β-Ga2O3 (C2/m) with 4.17% In occupancy of the Ga sublattice (N_In = 1.6×10²¹ cm⁻³), periodically repeated neutral dopants, site with 6 O neighbors and point symmetry m, r2SCAN lattice constants of the pristine host, no SOC | LAK on r2SCAN geometries (remark: not checked against measurements) | folding-corrected conduction band slope dE/dk relative to the undoped band's, at the energy one electron per dopant would fill up to 1 | fraction of spectral weight remaining in the unfolded conduction band at the one-electron-per-dopant filling level 99 % | In character of the CB (at EF for 1 e⁻ per dopant) 3.0 % | projection of the pristine host conduction band onto the atom the dopant replaces, at the Fermi energy assuming one electron per dopant 2.1 %
gaseous Ni(MeCp)F, name: fluoro(methylcyclopentadienyl)nickel | r2SCAN-D4//ωB97X-D3(BJ) (remark: the singlet is spin-contaminated, so the true gap is probably about twice this) | ΔE_elec(singlet − triplet) 0.41 eV
N on O's site in amorphous In-Ga-Zn oxide (In:Ga:Zn = 2:2:1), at an O site originally bonded to Ga at 1.82 Å, Ga at 1.86 Å, Zn at 1.95 Å, Fermi level at the conduction band minimum, against ½N2 and ½O2 | DD-PBE0 (remark: a learned potential made the glass; not checked against measurements, and a related check on crystals missed; one site in one model) | E_form, charge state +1 5.85 eV | E_form, charge state -1 3.99 eV
gaseous BFCl⁺, singlet, cation of: chlorofluoroboron | ωB97X-D3(BJ) | ZPVE 0.209 eV
surface reaction CH2_ads → CH_ads + H_ads on single-crystal W(110) | harmonic transition-state theory on rev-vdW-DF2 (remark: this method missed its lab check on barriers) | 200 °C forward rate constant, log10(k/s⁻¹) 11.9 | 300 °C forward rate constant, log10(k/s⁻¹) 12.1 | 400 °C forward rate constant, log10(k/s⁻¹) 12.2 | lg(k_rev/s⁻¹) at 300 °C, site-normalised, unit coverages 3.9
Hf0.5Zr0.5O2 with the monoclinic P21/c structure, Dy acceptors on 18.8% of the cation sublattice, O-site vacancies (4.69%) providing charge compensation, zero stress, one Hf13Zr13Dy6O61 special quasirandom structure (SQS) | r2SCAN+rVV10 | mass density 7.932 g/cm^3 | effective polar optical phonon frequency 334 cm^-1
gas-phase electron-impact dissociative ionization e + InHCl → InH⁺ + Cl + 2e | r2SCAN-D4//ωB97X-D3(BJ) (remark: not checked against measurements) | thermodynamic energy threshold E_thr at 0 K 10.81 eV
Si dangling bond (backed by two Si and one O) with B in place of the Si near the interface of La-doped HfO2/SiO2 on Si(001), 0.4 Å from the bottom SiO2/Si(001) interface (interface 4), on the Si side | HSE (remark: one site in one model) | net spin moment of the cell at charge 0 0.00 μB | minimum bond length at the B atom (B–O bond), charge state 0 1.351 Å | IAO partial charge on B (charge state 0) 0.05 e
clean Ru(0001), (1-ethyl-1,4-cyclohexadiene)(ethylbenzene)ruthenium adsorbed on a full inhibitor layer of butylphosphonic acid (bound by BuPO3H2 → PC4H10O3* + ½ H2; 5.7 per nm²), simulation cell cross-section 1.57 nm² | r2SCAN+rVV10 (remark: crowded by its periodic images; the reference layer relaxed to a lower form) | shortest H(molecule)–H(inhibitor) distance 2.05 Å | height of the precursor's Ru relative to the undisturbed layer's topmost non-H atom 2.6 Å | net Bader charge of the adsorbed molecule 0.01 e
gas-phase dipolar dissociation e⁻ + Al(GeH3)Cl2 → AlCl2⁻ + GeH3⁺ + e⁻ | r2SCAN-D4//ωB97X-D3(BJ) (remark: not checked against measurements) | thermodynamic energy threshold E_thr at 0 K 8.84 eV
one Rh atom on free-standing graphene with a divacancy whose 4 rim atoms each carry one H | HSE06+rVV10 on r2SCAN+rVV10 geometries (remark: not checked against measurements; a trap on the path costs more to leave; leaving the opening costs more) | barrier to cross the sheet from its landing position 0.61 eV
amorphous Ga-Zn mixed oxide with a molar Ga-to-Zn ratio of 1:2, H on metal at an O vacancy holding one H (charge +1) | LAK on r2SCAN geometries (remark: such values missed their lab check, which had only other elements; a learned potential made the glass; some sites include a lasting rearrangement of the glass) | site-averaged ²H NMR quadrupolar coupling magnitude C_Q (5 sites) 0.072 MHz | ²H C_Q magnitude (min. of 5 sites) 0.058 MHz | upper end of the range of ²H C_Q magnitudes at 5 sites 0.087 MHz | spread (1 s.d.) in the absolute value of the nuclear quadrupole coupling constant C_Q of ²H among 5 sites 0.013 MHz
indium arsenide, substitutional calcium impurity at the indium site (Ca(In)), defect charge -1, concentration 1e20 cm⁻³, carrier-phonon scattering not included | HSE06 (partly with r2SCAN force constants) + T-matrix and Boltzmann transport (remark: the same calculation in r2SCAN missed its lab check on dopants that give free carriers; the defect's scattering is probably a little low) | κL (300 K, boundary MFP 20 nm) 2.74 W/(m·K) | κL (300 K, boundary MFP 100 nm) 5.08 W/(m·K) | κL (300 K, boundary MFP 1000 nm) 8.47 W/(m·K)
O vacancy near the interface of monoclinic-phase ZrO2(001) on an amorphous SiO2 layer, 5.9 Å into the monoclinic ZrO2 from interface 1, at a site bonded to 3 Zr, Fermi level at the VBM of monoclinic ZrO2, against O2 molecules | HISS (remark: one site in one model; not checked against measurements) | E_form(q = +2) -2.07 eV | E_form(q = +1) 2.06 eV | E_form(q = 0) 6.76 eV | E_form(q = -1) 12.54 eV | E_form(q = -2) 18.66 eV
ZrBi in Cmcm, orthorhombic, structure optimized with r2SCAN, axes chosen so that c > b > a | LAK + Boltzmann transport with a constant relaxation time (remark: the same calculation in r2SCAN missed its lab check on Hall coefficients for a constant mean free path) | ordinary RH at 295 K (H ∥ a, low-field limit, negative if electron-like) -4.79 ×10⁻¹⁰ m³/C | ordinary Hall effect (OHE) coefficient in a weak b-axis magnetic field at 295 K (negative for electrons) 6.27 ×10⁻¹⁰ m³/C | ordinary Hall resistivity per unit field ρH/B at 295 K for weak B along c (negative for electron-like conduction) 0.723 ×10⁻¹⁰ m³/C | orientation-averaged normal Hall coefficient at 295 K (low field, negative for n-type conduction) 0.737 ×10⁻¹⁰ m³/C
thermal atomic layer deposition of TiSi2 from TiBr4 and then SiH3CH3 on the silicon-terminated C54-TiSi2(111) surface, doses: 10 Pa for 2 s then 100 Pa for 10 s, with 5 s purges | a mean-field microkinetic model on r2SCAN+rVV10//rev-vdW-DF2 (worse than guessing on published processes) (remark: this model missed its lab check; saturation is unsure, as dense layers rebuild the surface; no growth of TiSi2, with solid C favoured; that may be false, as this functional puts deposition too far uphill) | net Si growth per cycle at 300 °C 0.00 atoms/nm² | net Ti growth per cycle at 300 °C 0.00 atoms/nm² | net Si growth per cycle at 400 °C 0.00 atoms/nm² | net Ti growth per cycle at 400 °C 0.00 atoms/nm²
Ge–O bond-breaking reaction between the F⁻ ion and Ge(OH)3-OH under aqueous conditions, 3 extra explicit H2O, [etchant] = 1 M, associative pathway | ωB97M-V/SMD//B3LYP-D4 (remark: this method missed its lab check) | ΔEel(separated reactants → product complex) -69.5 kJ/mol
a free-standing (001) film of 6 cation layers cut from tetragonal (P42/nmc) Hf0.5Zr0.5O2, indexed on a 3.6 × 3.6 × 5.2 Å cell, Hf and Zr in alternate planes, with 1 HCl taken up on each face per 26 Å² cell | LDA on r2SCAN+rVV10 geometries (remark: not checked against measurements) | bulk energy of the parent phase with respect to monoclinic P21/c bulk 84.5 meV per cation
gas-phase reaction Ti(OMe)4 + HF → TiF(OMe)3 + MeOH | PBE0-D3(BJ) (remark: not checked against measurements; the reactants first form a complex; the barrier from the reactants' complex may be much higher) | HTS − ΣH(separated reactants) at 298 K, one step -29.4 kJ/mol | Eyring activation entropy of one step at 298 K and 1 bar, with separated reactants as reference -159 J/(mol K)
hydrolysis of the Ge–Si bond in the SiGe cluster model Ge(GeH3)2(OH)-SiH3 by H2O in aqueous solution, microsolvated by 3 additional waters, in pure water, direct adduct-free channel | LC-ωPBE-D3(BJ)/SMD//B3LYP-D4 (remark: this method missed its lab check; ωB97M-V's barriers for Ge and SiGe are far above those from measured etch rates) | ΔG‡ at 25 °C (maximum rise in G from the reactants or any prior minimum) 177.2 kJ/mol | log10 k (Eyring, per bond, k in s⁻¹, 25 °C, pure water) -18.3
BaTiO3 (perovskite), (001) film clamped to the lattice of SrRuO3, space group P4mm, pseudocubic axes a ≤ b, single domain at 0 K and fixed strain | DFT-LDA (remark: the same calculation in r2SCAN+rVV10 missed its lab check; the cell is polar, so this may be a frozen ferroelectric's response) | out-of-plane dielectric constant between fields of ±1 MV/cm 26.1 | electric-field-induced polarisation at 1 MV/cm along the stiffer of the two film-normal directions 2.15 μC cm⁻² | energy density ∫E dP on charging to 1 MV/cm in the stiffer of the two out-of-plane directions 1.08 J/cm³
reaction Zr(CH3NCH2)* → Zr* + CH3NCH2* on Si-terminated ZrSi2(021) (axes c < a < b) | harmonic transition-state theory on optB88-vdW//rev-vdW-DF2 (remark: the same calculation in rev-vdW-DF2 missed its lab check on barriers) | 200 °C forward rate constant, log10(k/s⁻¹) 0.2 | 300 °C forward rate constant, log10(k/s⁻¹) 2.3 | 400 °C forward rate constant, log10(k/s⁻¹) 3.8 | lg(k_rev/s⁻¹) at 300 °C, site-normalised, unit coverages 5.2
vacancy-compensated ZB Al0.75Sc0.25N (4.17% of cation sites and 4.17% of N sites vacant), zero stress, one Al34Sc12N46 special quasirandom structure (SQS) | HSE06 on r2SCAN+rVV10 geometries (remark: this method missed its lab check) | computed energy band gap (counting any defect levels) 1.90 eV
an extra N atom in amorphous Ti42Si8N50, in one cell, at the most stable site, with nearby atoms Si 1.72, Ti 2.09, Ti 2.12, Ti 2.27, Ti 2.60 Å away, without zero-point energy | r²SCAN (remark: not checked against measurements; the glass itself settled at a site, which makes this unsure; a learned potential made the glass) | lowest site solution energy per atom referenced to gaseous N2 -2.26 eV
gas-phase electron-impact dissociative ionization e + FeCl(CO)3 → Fe(CO)3⁺ + Cl + 2e | PBE0-D3(BJ)//ωB97X-D3(BJ) (remark: not checked against measurements; a ground state's spin is unsure) | thermodynamic energy threshold E_thr at 0 K 10.51 eV
loss of F⁻ from CHF2I on gas-phase electron attachment to leave neutral CHFI | ωB97M-V//ωB97X-D3(BJ) (remark: not checked against measurements) | thermodynamic energy threshold E_thr at 0 K 1.66 eV
reaction MgF(OH)(g) + e⁻ → Mg(OH)⁻(g) + F(g) | CCSD(T)//ωB97X-D3(BJ) (remark: not checked against measurements) | thermodynamic energy threshold E_thr at 0 K 4.94 eV
CH4 on aminated monoclinic HfO2(001) bearing 3.8 nm⁻² bridging NH2 and 3.8 nm⁻² bridging OH, molecularly adsorbed at 0.95 per nm² | r2SCAN+rVV10 (remark: not checked against measurements; the surface is metastable, as it has a lower form) | electronic adsorption energy ΔE_ads, exothermic negative -0.23 eV
quartz (silica) in P3221, trigonal, substitutional phosphorus impurity at the silicon site complexed with an oxygen vacancy defect (P(Si)–v(O)), spin-polarized, total moment 0 μB at charge state +1 and 1 μB at charge state 0, not the lowest-energy structure but a metastable one at charge state 0 | r²SCAN (remark: such energies were too low in their lab check) | vertical photoionisation energy for electron release from charge state 0 4.09 eV | vertical PL energy, valence band hole captured by the defect at q = 0 2.52 eV
amorphous In-Zn mixed oxide with a molar In-to-Zn ratio of 1:1, O atom (bonded to 1 In and 3 Zn; 2.59 Å from the defect) at an O vacancy (charge 0; the missing O was bonded to 1 In and 3 Zn; nearest metals In at 1.5 Å, Zn at 1.7 Å, Zn at 2.4 Å, Zn at 2.4 Å and In at 3.4 Å) | HSE06 on r2SCAN geometries (remark: such values missed their lab check; a learned potential made the glass) | ¹⁷O NMR quadrupolar coupling parameter C_Q -3.81 MHz
wurtzite GaN alloyed with Sc at 25% of cation sites, with Sc filling contiguous (0001) planes in turn, no applied stress, Ga36Sc12N48 supercell, polarization reversed uniformly by way of the layered hexagonal phase | GGA-PBEsol (remark: not checked against measurements) | energy barrier for polarization reversal 292.6 meV per formula unit | energy of the switched state relative to the initial state, with the dopant sites unchanged 0.0 meV per formula unit
bare Pt(111), one impact of a neutral 6.8 eV Xe atom, incident at 45° from the normal, on a line that passes 1.30 Å from Pt at the top and 0.93 Å from Pt at the top, slab at 0 K, depths below the host's highest atom, negative above it | r2SCAN molecular dynamics (remark: one trajectory, not a mean) | kinetic energy of the projectile at t = 128.1 fs 3.04 eV | kinetic energy of the projectile at t = 134.1 fs 2.82 eV | kinetic energy of the projectile at t = 193.7 fs 3.46 eV | kinetic energy of the projectile at t = 250 fs 3.73 eV | kinetic energy of the projectile at t = 305.7 fs 3.67 eV | kinetic energy of the projectile at t = 361.9 fs 3.61 eV